First-principles data

crystal, symmetry, system, theory, remark, energy relative to the P63/mmc structure [meV/atom]
6H-SiC, P63mc, -, PBE+D2, doubtful: it includes the strain energy of another functional's geometry, -620.8
BC8 tin, -, -, SCAN, doubtful: it includes the strain energy of another functional's geometry, 80.65
zb-chromium antimonide, -, -, LDA, doubtful: it includes the strain energy of another functional's geometry, 677.0
iron arsenide (FeAs), "P63/mmc, no. 194", B4-type starting model, PET-OMat-S (machine-learned potential), not the ground state, 333.6
zinc-blende copper(I) bromide, -, initial space group I-4m2, LDA, -, -52.53
niobium nitride (NbN), "P63mc, no. 186", -, PW91, doubtful: it includes the strain energy of another functional's geometry, 352.5
rock-salt zirconium nitride, "Fm-3m, no. 225", -, PET-OMat-S (machine-learned potential), -, -46.39
gallium(II) sulfide (GaS), "R-3m, no. 166", -, LDA, doubtful: it includes the strain energy of another functional's geometry, 6.44
HfN, F-43m, -, PBE, doubtful: it includes the strain energy of another functional's geometry, 221.3
boron nitride (BN), "Fmm2, no. 42", -, r2SCAN, doubtful: it includes the strain energy of another functional's geometry, -0.32
titanium phosphide (TiP), "Fm-3m, no. 225", initial structure: rock salt, MACE-MPA-0 (machine-learned potential), -, -14.90
iron(II) sulfide (FeS), "P4/nmm, no. 129", -, LDA, doubtful: it includes the strain energy of another functional's geometry, -165.7